- rock-salt SiC (Fm-3m): DFT-r2SCAN average DOS within approximately ±0.2 eV of the Fermi level 0.100 states/eV per atom, modulus of rigidity (Hill average) 246.2 GPa, Young's modulus (Voigt–Reuss–Hill average) 563.8 GPa, energy difference ΔE with respect to the R-3m phase 452.5 meV atom⁻¹, Poisson's ratio (Voigt–Reuss–Hill average) 0.145, longitudinal wave velocity of the polycrystalline aggregate 12.06 km/s [measured: SiC (6H, P63mc): Poisson's ratio 0.17; SiC (phase not stated): shear modulus 187 GPa (ceramic), Young's modulus 400 GPa (fibre); SiC (α, P63mc): longitudinal speed of sound 12.06 km/s (ceramic, 1% voids, 3.177 g/cm3)]
- tistarite (Ti2O3): DFT-r2SCAN (remark: doubtful) average DOS within approximately ±0.2 eV of the Fermi level 0.362 states/eV per atom